{"formula": "Hf2SnGeO8", "sg": "C222", "xc": "HSE06", "remark": "doubtful: it includes the strain energy of another functional's geometry", "excess enthalpy over a mechanical mixture of I-4m2 HfSnO4 and I-4m2 HfGeO4 [meV atom⁻¹]": 6.602}